Computed values

With PBEsol ΔSCF on r2SCAN+rVV10 geometries, we obtain for a C atom (bonded to 3 F and C; one of 2 alike) of intact adsorbed hexafluoroacetylacetone (enol) on hydroxylated m-HfO2(-111) with terminal and bridging OH coverages of 2.3 and 2.3 nm⁻² (adsorbed at a surface density of 0.76 × 10¹⁴ per cm²) (remark: its lab check passed, but had no case like this; at best metastable, as a reacted form is lower; a bond of the surface opens) a C 1s core-electron binding energy (CEBE) from the adsorbate-free substrate's vacuum level on a scale anchored to one measured line of 297.30 eV.
With r²SCAN, we obtain for H at the Σ9 (221)[1-10] symmetric tilt grain boundary in fcc Ir (one solute atom per 0.89 nm²) (remark: only its sign was checked against measurements) a Rice-Wang ΔW_sep per solute, no solute migration to a better surface site after cleavage (< 0 embrittling) of -0.79 eV and a change in ideal work of separation per area, solute remaining where cleavage leaves it of -0.14 J m-2.
Calculations on the Zn_Si defect in alpha-quartz O2Si (P3221, #154) (global-minimum configuration found for each charge state) with HSE06 (remark: not checked against measurements) yield an E(-1/0) - E_VBM of 2.37 eV.
Calculations on gaseous MoO2H⁺ (triplet, rearranged, cation of: hydridodioxomolybdenum) with ωB97X-D3(BJ) yield a highest Hirshfeld spin population among the oxygen atoms of 0.09 and an unpaired spin population on hydrogen from Hirshfeld analysis of 0.00.
With r²SCAN, we obtain for an O atom (bonded to 2 In and 1 Zn; to 3 In and 1 Zn without the defect; 3.50 Å from the defect) at interstitial H (charge -1; as H on metal; nearest metals Zn at 1.7 Å, In at 1.7 Å, Zn at 2.5 Å, In at 3.1 Å and In at 3.3 Å) in a-InGaZnO (In:Ga:Zn = 5:1:3) (remark: not checked against measurements; a learned potential made the glass; usually not the lowest form at this charge; without the cell's charged background, about 0.2 eV higher per unit of positive charge; with the core hole its sign may differ) an initial-state O 1s core-level binding energy shift relative to the O average in the defect-free film of -0.08 eV and an initial-state O 1s core-level binding energy shift relative to the same atom in the defect-free structure of -0.01 eV.
With TASK, we obtain for CrB-type BV (Cmcm, #63) (remark: not checked against measurements) a spin-summed Fermi surface area of 22.7 Å⁻², a Fermi velocity averaged over the Fermi surface of 4.90 ×10⁵ m/s and a Fermi-level DOS per atom of 0.270 states/(eV atom).
With HSE06 on r2SCAN geometries, we obtain for an O atom (bonded to 1 Ga and 2 Zn; 3.75 Å from the defect) at an O vacancy holding two H (charge +2; as one H on metal and a hydroxyl; the missing O was bonded to 1 Ga and 2 Zn; nearest metals Ga at 1.8 Å, Zn at 2.5 Å, Zn at 2.8 Å, In at 3.1 Å and Ga at 3.7 Å) in amorphous InGaZnO4 of low density (4.75 g/cm³) (remark: such values missed their lab check; a learned potential made the glass) a NQCC C_Q for ¹⁷O of 4.60 MHz.
Calculations on *AlHCl2 → *AlHCl + *Cl on Al3Ta(110) (Al-terminated) with optB88-vdW//rev-vdW-DF2 (remark: this method puts whole depositions too far uphill) yield a ΔE_rxn (species adsorbed separately) of 0.57 eV.